According to r²SCAN, Ta on the Ti site at the (131) twin boundary in C54 TiSi2 (boundary solute density of one atom per 0.73 nm², a, b and c assigned from shortest to longest axis) (remark: not checked against measurements) has a Rice-Wang strengthening energy per solute atom (positive = strengthening, negative = embrittling), solute left at its as-cleaved site of 0.64 eV, a change in the Griffith work of interfacial separation due to the solute (solute left at the site where cleavage finds it) of 0.14 J/m^2 and a segregation energy at the free surface without solute redistribution after cleavage, zero at a substitutional site in bulk TiSi2 (negative = segregates) of 0.71 eV.
At the HISS level, Li(Al) in 2H-AlN (overall spin moment 2 μB when the defect charge is 0, 1 μB when it is -1) (remark: this method missed its lab check) shows an acceptor ionization energy (-1/0) of 1.56 eV and a charge-state transition level (-1/0) under the CBM of 5.06 eV.
At the LAK on r²SCAN geometries level, an O atom (bonded to 2 In, 1 Ga and 1 Zn; 3.25 Å from the defect) at an O vacancy holding one H (charge +1; as H on metal; the missing O was bonded to 2 In and 2 Zn; nearest metals Zn at 1.7 Å, Zn at 1.8 Å, In at 2.5 Å, In at 2.7 Å and Zn at 3.6 Å) in a-InGaZnO (In:Ga:Zn = 3:1:1) (remark: such values missed their lab check; a learned potential made the glass) shows a ¹⁷O QCC (C_Q) of 2.55 MHz.
At the r²SCAN on HSE06 geometries level, Al(Mg)–Va(Mg) in rock-salt MgO (charge 0, spin 1/2, about Cs symmetry, nucleus: Mg with 6 O at 2.03 to 2.15 Å, 2.15 Å from the atom with the most spin, mean of 2 alike) (remark: HSE06, which gave the structure, may spread the hole too far; its structure isn't quite that of the measured centre; the isotropic part lacks core polarization) shows an A_iso(²⁵Mg) of 2.07 MHz and an axial component b of the ²⁵Mg hyperfine tensor (A_∥ = A_iso + 2b) of -0.14 MHz.
At the harmonic transition-state theory on rev-vdW-DF2 level, the reaction iPr-dad* → CH3CH(CH3)NCHCH* + CH3CH(CH3)N* on Ni/Si-terminated NiSi(010) (axes b < a < c) (iPr-dad: 1,4-diisopropyl-1,4-diazabutadiene) (remark: this method missed its lab check on barriers) shows a log10(k_f/s⁻¹) at 200 °C of 6.8, a log10(k_f/s⁻¹) at 300 °C of 7.9, a log10(k_f/s⁻¹) at 400 °C of 8.7, a log₁₀(k_−1/s⁻¹), reverse step, per site with θ = 1 for each reacting adsorbate, T = 300 °C of -1.6 and a log10 of the reaction probability per gas-surface collision at 300 °C of 0.0.
At the rev-vdW-DF2 level, an ordered monolayer of the phosphonic acid C12H27O3P (R-PO(OH)2 → RPO3H* + H*, R = dodecyl, H* on a surface anion) on bare tetragonal SrTiO3(001), SrO-ended (3.3 molecules per square nanometre, with 1 in the computational cell) (remark: this kind of calculation missed its lab check; such changes were mostly too negative; protons moved, so the layer isn't quite the equation's product; includes a rearrangement of the surface) shows a WF shift vs. uncoated substrate (flat-band vacuum-level step) of 1.53 eV.
According to HSE06 on r²SCAN geometries, an In atom (bonded to 6 O at 2.10 to 2.32 Å) in amorphous In-Ga oxide (In:Ga = 3:1) (defect-free, quenched sample 8) (remark: such values missed their lab check, which had only other elements; a learned potential made the glass) has a C_Q (e²qQ/h) of ¹¹⁵In of 192 MHz.
At the r²SCAN+rVV10 level, the reaction Si-O + HBr → Si-Br + H-O of one molecule with one Si-O bond in normal-density SiO2 continuous random network generated by bond switching (single typical site: bond length 1.61 Å, Si under attack with 4 O neighbors, departing O with 2 Si neighbors and a bond angle of 146°) (remark: the glass is a bond-switching model; the attacked bond doesn't fully break) shows a transition-state ΔZPE with respect to the free molecule and the bare glass of 0.09 eV and a ZPE(products) − ZPE(free reactant molecule) − ZPE(empty glass) of 0.15 eV.